Calculated properties

At the LAK ΔSCF on r2SCAN geometries level, a Ga atom (with a share of the trapped electrons; neighbours O at 1.86, 1.87 and 1.88 Å; nearest metal Ga at 2.51 Å; 1.58 Å from the defect) at an O vacancy (charge 0; the missing O was bonded to 2 Ga and 1 Zn; nearest metals Ga at 1.6 Å, Ga at 1.8 Å, Zn at 2.5 Å, Zn at 3.0 Å and Zn at 3.4 Å) in amorphous gallium zinc oxide with an atomic Ga:Zn ratio of 1:5 (remark: not checked against measurements; a learned potential made the glass) shows a Ga 2p chemical shift in binding energy, referenced to the average of all Ga sites in the defect-free film of -0.51 eV. At the PBEsol (partly with r2SCAN force constants) + T-matrix level, a tantalum interstitial defect in beta-silicon carbide (charge state +3) (remark: not checked against measurements; the defect's scattering is probably a little low; a charged defect's resonance can depend on the cell's size; from a small supercell, whose images affect the defect strongly; rough, as a distortion around the defect is nearly unstable) shows a ν_res, lowest resonant scattering frequency of phonons, sharp or broad, from phase shifts of 2.6 THz. According to CCSD(T)//ωB97X-D3(BJ), the gas-phase dissociative electron attachment e⁻ + ScCl2(NMe2) → ScCl2 + NMe2⁻ (remark: not checked against measurements) has a thermochemical threshold at 0 K of 3.81 eV. At the ωB97M-V/C-PCM//B3LYP-D4 level, the aqueous cleavage of the Sn-O bond of Sn(OH)3-OSn(OH)3 (a cluster model of SnO2) by H3PO4 (3 further explicit waters, etchant at 1 mol/L, a path on which the metal first binds the new group) (remark: this method missed its lab check; the vibrations don't confirm a saddle; includes the metal's uptake of water; the metal may hold too few waters; forms with a further bridge, which can be much lower, were left out) shows a ΔG at 25 °C from the separated reactants to the first transition state (Sn–O bond formation with hydrogen transfer) of -73.5 kJ mol⁻¹. According to r2SCAN-D4/SMD//B3LYP-D4, the Ge-Ge bond oxidation of GeH(GeH3)(OH)-GeH3 (germanium cluster model) by H2O2 with F⁻ in aqueous solution (3 extra waters included explicitly, relative to the preassociated etchant at 1 M, single-step oxidation path) (remark: this method missed its lab check) has a G_rel of the reactant complex (RC) at 25 °C, with the infinitely separated reactants set to zero of 16.3 kJ mol⁻¹, a TS free energy vs. isolated reactants (2 new Ge-O bonds, Ge-Ge and O-O cleaved, 3 H transfers) at 25 °C of 94.2 kJ mol⁻¹ and a Gibbs energy ΔG of the post-reactive complex relative to the reactants at infinite separation (25 °C) of -348.3 kJ mol⁻¹. At the rev-vdW-DF2 level, chd* → cyclo[CH2CHCHCHCHCH]* + H* on Mo(110) with 10.7 CO nm⁻² preadsorbed (1.12 nm² cell, chd: 1,3-cyclohexadiene) (remark: this method missed its lab check on clean surfaces' barriers; it binds differently on the clean surface) shows an ETS(covered) − ETS(clean), both relative to the gas phase of 2.38 eV. At the r2SCAN level, Re_i migration in iridium monosilicide (IrSi) (Pnma, orthorhombic) (b is the shortest and c the longest lattice vector) shows a Bader charge on Re at the saddle point of -0.17 e, a Re magnetic moment at the saddle point of 0 μB, a relaxation volume ΔV_rel at the transition state of 19.0 Å3, a shortest Re-Si interatomic distance at the saddle point of 2.34 Å and a shortest Re-Ir interatomic distance at the saddle point of 2.52 Å. According to PBEsol, the band of the Hf-O stretch of O bonded to Hf and Si (mixed with the antisymmetric Hf-O stretch of O bonded to three Hf and Si; one mode per cell) at the reacting site after the step O-H* + SiCl4 → O-SiCl3* + HCl on hydroxyl-terminated monoclinic HfO2(-111) with 2.3 terminal and 2.3 bridged OH per nm² (A_cell = 1.3 nm²) (remark: not checked against measurements; the product may have lower forms; rough, from few k-points) has an absolute IR intensity A per cell (E ∥ surface, both directions summed) of 81 km/mol. At the r2SCAN level, an O atom (bonded to 1 In and 2 Ga; to 1 In, 2 Ga and 1 Zn without the defect; 3.58 Å from the defect) at an O vacancy (charge +2; the missing O was bonded to 1 In and 2 Ga; nearest metals In at 2.2 Å, Ga at 2.4 Å, Ga at 3.2 Å, In at 3.7 Å and Ga at 3.8 Å) in amorphous In-Ga-Zn oxide (In:Ga:Zn = 3:2:1) (remark: such values missed their lab check; a learned potential made the glass) shows a ¹⁷O quadrupolar coupling constant C_Q of 5.35 MHz and a quadrupole asymmetry parameter η of 0.27. According to ωB97M-V//ωB97X-D3(BJ), gaseous PdCpH (name: (cyclopentadienyl)hydridopalladium) has a ΔE_elec(triplet − singlet) of 0.47 eV. At the r2SCAN+rVV10 level, the etch step (*Ge)2SiCl2 + H(g) → (*Ge)SiHCl2 + *Ge• (H• breaking the Si-Ge back bond, from the Si side; once the site has reacted with 1 Cl2) on Si0.5Ge0.5(100)-(2×1), with one Cl on each dimer atom (at a site with one Si that starts bonded to Cl at 2.03, Cl at 2.09, Ge at 2.37 and Ge at 2.43 Å, whose 2.43 Å bond breaks, 1.22 nm² cell) (remark: includes the strain of a crowded layer; one random arrangement of the alloy) shows a bond length d_Si–H in the product for the bond formed in the reaction of 1.49 Å. At the rev-vdW-DF2 level, parallel-stacked bilayer GaS in the AbbA BccB configuration (out-of-plane pressure of 8 GPa, stacking labeled bottom to top, anions in uppercase) (remark: not checked against measurements) shows a d_int (distance between the layers' facing atomic planes) of 2.499 Å, an out-of-plane potential difference (top minus bottom, in vacuum) of -44.2 mV, an ω_shear (rigid layers) of 37.4 cm-1, a rigid-layer breathing mode frequency of 66.8 cm-1 and a difference in mean electrostatic potential at the atomic sites (upper layer minus lower) of -42.9 mV.